Simulation summary

According to PBE+D3(BJ), a 2D sheet of PtSSe (bilayer, parallel stacking, Se over Se) has a binding energy per unit area between the two layers of 0.555 J/m^2.

According to LDA, a 2D sheet of BiSbSe2Te (bilayer, parallel stacking, Se over Se) has a binding energy per unit area between the two layers of 0.118 J/m^2.

According to PBEsol, MgInNb6 [No. 200] (superlattice with a 1 + 1 repeat) (remark: doubtful: the average over energy may be far from the value at the Fermi level itself, and can even change the other way) has a mean density of states in a window of roughly ±0.4 eV centred on EF of 1.355 states/eV per atom.

At the PBEsol level, Mo2TiVSi4 [No. 25] shows a mean density of states in a window of roughly ±0.4 eV centred on EF of 0.603 states/eV per atom.

According to PBEsol, rock-salt HgO (remark: doubtful: the average over energy may be far from the value at the Fermi level itself, and can even change the other way) has a mean density of states in a window of roughly ±0.4 eV centred on EF of 0.191 states/eV per atom.

At the PET-OMAD-S (machine-learned potential) level, K4Ag2AsP [No. 38] (superlattice with a 1 + 1 repeat) shows a volume per atom of 28.1 Å³/atom.

At the PBEsol level, NaLiAs2Se4 [Cm] (2 + 2 superlattice) (remark: doubtful) shows an electron band mass of 0.11 mₑ.

At the PBEsol level, SnSi2GeO8 [No. 115] (superlattice with a 1 + 1 repeat) shows a heat of formation of -2.12 eV per atom.

At the optB88-vdW level, TaNbTiCN2 [No. 1] (superlattice with a 2 + 2 repeat) shows a mean density of states in a window of roughly ±0.4 eV centred on EF of 0.443 states/eV per atom.

According to PBE, PtNiCu [No. 156] (remark: doubtful) has a mean density of states in a window of roughly ±0.4 eV centred on EF of 1.044 states/eV per atom and a spin polarization near the Fermi level of -44.10 %.

At the LDA level, Ru4Ir2CoNi [P4/mmm] (1 + 1 superlattice) shows a mean density of states in a window of roughly ±0.4 eV centred on EF of 1.329 states/eV per atom.

According to PBE+D3(BJ), a 2D sheet of NbSe2 (180°-twisted bilayer, Se-on-Nb stacking) has a workfunction of 5.55 eV.